* β-Si3N4 in P63/m, C on Si's site next to interstitial H, in its lowest form at each charge: r2SCAN (remark: not checked against measurements) minimum principal component of the elastic dipole tensor, charge state +1, Fermi level at the valence band maximum (positive for expansion) -16.3 eV, middle principal elastic dipole moment at charge +1, Fermi level at VBM (sign convention: positive expands the crystal) -6.3 eV, maximum eigenvalue of the elastic dipole tensor P$_{ij}$ for q = +1 and E$_{F}$ = E$_{VBM}$ (positive = expansive) 7.7 eV
* zinc-blende SiGe in F-43m, Pt on Si's site, an ordered alloy, in its lowest form at each charge: HSE06 (remark: not checked against measurements) minimum principal component of the elastic dipole tensor, charge state +1, Fermi level at the valence band maximum (positive for expansion) -2.4 eV, middle principal elastic dipole moment at charge +1, Fermi level at VBM (sign convention: positive expands the crystal) -1.6 eV, maximum eigenvalue of the elastic dipole tensor P$_{ij}$ for q = +1 and E$_{F}$ = E$_{VBM}$ (positive = expansive) 6.2 eV
* 4H-SiC, Sb$_{\mathrm{Si}}$-V$_{\mathrm{Si}}$ complex, in the lowest form on its migration path: r2SCAN (remark: a rival form or path lies close; the supercell may bias an open shell's anisotropy; not checked against measurements) minimum principal component of the elastic dipole tensor, charge state +1, Fermi level at the valence band maximum (positive for expansion) -17.4 eV, middle principal elastic dipole moment at charge +1, Fermi level at VBM (sign convention: positive expands the crystal) 0.0 eV, maximum eigenvalue of the elastic dipole tensor P$_{ij}$ for q = +1 and E$_{F}$ = E$_{VBM}$ (positive = expansive) 12.6 eV
* cubic diamond (C), B$_{\mathrm{C}}$-V$_{\mathrm{C}}$ complex, in its lowest form at each charge: r2SCAN lowest eigenvalue of the elastic dipole tensor in charge state 0 (positive for lattice expansion) -2.4 eV, second-largest principal component of the elastic dipole tensor for charge state 0 (positive if the defect expands the lattice) 3.3 eV, highest principal component of the elastic dipole tensor, P$_{max}$ (charge state 0, positive for expansion of the host) 12.5 eV
* rhombohedral perovskite LaAlO$_{3}$, H$_{\mathrm{i}}$, in its lowest form at each charge: DD-r2SCAN (remark: rough, as the host's stress is far from linear; not checked against measurements) minimum principal component of the elastic dipole tensor, charge state -1, Fermi level at the valence band maximum (positive for expansion) -2.0 eV, middle principal elastic dipole moment at charge -1, Fermi level at VBM (sign convention: positive expands the crystal) 12.7 eV, maximum eigenvalue of the elastic dipole tensor P$_{ij}$ for q = -1 and E$_{F}$ = E$_{VBM}$ (positive = expansive) 14.1 eV
* MgO in Fm-3m, V$_{\mathrm{O}}$-V$_{\mathrm{O}}$ complex, in its lowest form at each charge: HSE06 (remark: the pair may not be bound; a doubtful electronic state; not checked against measurements) minimum principal component of the elastic dipole tensor, charge state +2, Fermi level at the valence band maximum (positive for expansion) 6.5 eV, middle principal elastic dipole moment at charge +2, Fermi level at VBM (sign convention: positive expands the crystal) 7.3 eV, maximum eigenvalue of the elastic dipole tensor P$_{ij}$ for q = +2 and E$_{F}$ = E$_{VBM}$ (positive = expansive) 7.7 eV
* InGaZnO$_{4}$ in P2/m, Si$_{\mathrm{Ga}}$-V$_{\mathrm{O}}$ complex, with its cations ordered, in its lowest form at each charge: HSE06 (remark: the pair may not be bound; not checked against measurements) minimum principal component of the elastic dipole tensor, charge state +3, Fermi level at the valence band maximum (positive for expansion) -4.6 eV, middle principal elastic dipole moment at charge +3, Fermi level at VBM (sign convention: positive expands the crystal) 5.0 eV, maximum eigenvalue of the elastic dipole tensor P$_{ij}$ for q = +3 and E$_{F}$ = E$_{VBM}$ (positive = expansive) 18.2 eV
* MnP-type NiSi in Pnma, Ni on Si's site: RPBE (remark: not checked against measurements) lowest principal elastic dipole moment (positive sign: defect expands the lattice) -4.5 eV, second-largest principal component of the elastic dipole tensor (positive if the defect expands the lattice) -2.2 eV, highest principal component of the elastic dipole tensor, P$_{max}$ (positive for expansion of the host) 2.8 eV
* α-quartz SiO$_{2}$ in P3$_{2}$21, F$_{\mathrm{O}}$-V$_{\mathrm{O}}$ complex, in its lowest form at each charge: r2SCAN (remark: not checked against measurements) minimum principal component of the elastic dipole tensor, charge state -1, Fermi level at the valence band maximum (positive for expansion) -10.1 eV, middle principal elastic dipole moment at charge -1, Fermi level at VBM (sign convention: positive expands the crystal) -2.1 eV, maximum eigenvalue of the elastic dipole tensor P$_{ij}$ for q = -1 and E$_{F}$ = E$_{VBM}$ (positive = expansive) 4.5 eV
* diamond cubic Si in Fd-3m, Ga on Si's site next to interstitial Mn, in its lowest form at each charge: DD-r2SCAN lowest eigenvalue of the elastic dipole tensor in charge state 0 (positive for lattice expansion) 4.3 eV, second-largest principal component of the elastic dipole tensor for charge state 0 (positive if the defect expands the lattice) 5.6 eV, highest principal component of the elastic dipole tensor, P$_{max}$ (charge state 0, positive for expansion of the host) 5.7 eV
* theta-CuAl$_{2}$, Sn$_{\mathrm{Cu}}$: r2SCAN (remark: not checked against measurements) lowest principal elastic dipole moment (positive sign: defect expands the lattice) 12.2 eV, second-largest principal component of the elastic dipole tensor (positive if the defect expands the lattice) 12.2 eV, highest principal component of the elastic dipole tensor, P$_{max}$ (positive for expansion of the host) 18.1 eV
* sapphire (Al$_{2}$O$_{3}$), Zn$_{\mathrm{Al}}$, in its lowest form at each charge: DD-r2SCAN (remark: not checked against measurements) minimum principal component of the elastic dipole tensor, charge state -1, Fermi level at the valence band maximum (positive for expansion) 2.9 eV, middle principal elastic dipole moment at charge -1, Fermi level at VBM (sign convention: positive expands the crystal) 13.4 eV, maximum eigenvalue of the elastic dipole tensor P$_{ij}$ for q = -1 and E$_{F}$ = E$_{VBM}$ (positive = expansive) 13.4 eV
* hexagonal La2O3 in P-3m1, interstitial K, in the lowest form on its migration path: HSE06 (remark: not checked against measurements) minimum principal component of the elastic dipole tensor, charge state +1, Fermi level at the valence band maximum (positive for expansion) 8.1 eV, middle principal elastic dipole moment at charge +1, Fermi level at VBM (sign convention: positive expands the crystal) 13.6 eV, maximum eigenvalue of the elastic dipole tensor P$_{ij}$ for q = +1 and E$_{F}$ = E$_{VBM}$ (positive = expansive) 13.6 eV
* beta-Ga$_{2}$O$_{3}$, Te$_{\mathrm{O}}$, in its lowest form at each charge: DD-r2SCAN (remark: not checked against measurements) minimum principal component of the elastic dipole tensor, charge state +2, Fermi level at the valence band maximum (positive for expansion) 11.9 eV, middle principal elastic dipole moment at charge +2, Fermi level at VBM (sign convention: positive expands the crystal) 24.0 eV, maximum eigenvalue of the elastic dipole tensor P$_{ij}$ for q = +2 and E$_{F}$ = E$_{VBM}$ (positive = expansive) 33.8 eV
* C54 TiSi2 in Fddd, Ta on Ti's site: r2SCAN (remark: not checked against measurements) lowest principal elastic dipole moment (positive sign: defect expands the lattice) 0.7 eV, second-largest principal component of the elastic dipole tensor (positive if the defect expands the lattice) 0.9 eV, highest principal component of the elastic dipole tensor, P$_{max}$ (positive for expansion of the host) 1.5 eV
* HfZrO$_{4}$ in Pc, V$_{\mathrm{Hf}}$-V$_{\mathrm{O}}$ complex, an ordered alloy, in its lowest form at each charge: DD-r2SCAN (remark: not checked against measurements) minimum principal component of the elastic dipole tensor, charge state -2, Fermi level at the valence band maximum (positive for expansion) 1.6 eV, middle principal elastic dipole moment at charge -2, Fermi level at VBM (sign convention: positive expands the crystal) 8.1 eV, maximum eigenvalue of the elastic dipole tensor P$_{ij}$ for q = -2 and E$_{F}$ = E$_{VBM}$ (positive = expansive) 15.6 eV